First-principles data

crystal & symmetry & method & result \\
\hline
orthorhombic La3IrO7 & Cmcm, #63 & r2SCAN meta-GGA & electron effective mass me* along the c direction 1.6 m0; conduction-band effective mass along a 8.4 m0; effective mass of electrons along the crystallographic b axis 19 m0 \\
monoclinic NaLiMn(CO3)(PO4) & P21, #4 & r²SCAN+U & fully spin-polarised energy range at the top of the valence band 0.79 eV; energy separation between the spin-up and spin-down conduction band minima 2.33 eV \\
tetragonal SrAu2InAl & P4/nmm, #129 & r2SCAN meta-GGA & hyperbolic bandwidth 0.00 eV; average interband ε₂ between 800 and 2500 nm 42 \\
tetragonal calcium tungstate & I41/a, #88 & r2SCAN meta-GGA & elastic stiffness C16 -18.6 GPa \\
tetragonal Hf3Pd12Zn & P4/mmm, #123 & r2SCAN meta-GGA & ⟨V_Bader⟩(Hf) 12.3 Å^3; ⟨V_Bader⟩(Pd) 16.6 Å^3; ⟨V_Bader⟩(Zn) 11.8 Å^3 \\
trigonal PtCu2Zn3 & P-3m1, #164 & r2SCAN meta-GGA & ρλ along the worst axis 9.52 ×10⁻¹⁶ Ω m² \\
tetragonal RuPt8 & I4/mmm, #139 & r2SCAN meta-GGA & ε1 at 633 nm -24; imaginary part of the relative permittivity at 633 nm 28 \\
rhombohedral YInTeS & R3m, #160 & r²SCAN+rVV10 & energy offset between the first and second valence bands 0.93 eV \\